HISS gives the In2Ga2STe5(010) surface in Cm, monoclinic (6.2 Å thick film) (remark: doubtful: the cells may differ in a second way, such as a distortion that only some of them made, so their differences needn't come from the stated change) an electron affinity χ of 3.9 eV.

r2SCAN+D4 predicts that a sheet of CdSbO2F in P21/m, monoclinic (1L) has an electron affinity χ of 3.5 eV.

DFT (PBEsol) gives the rubidium hydrosulfide(100) surface in Cmcm, orthorhombic (7.3 Å thick film) an electron affinity χ of 1.4 eV.

HISS predicts that the (110) surface of FrRbMnF6 in F-43m (6.3 Å film) has an electron affinity χ of 3.4 eV.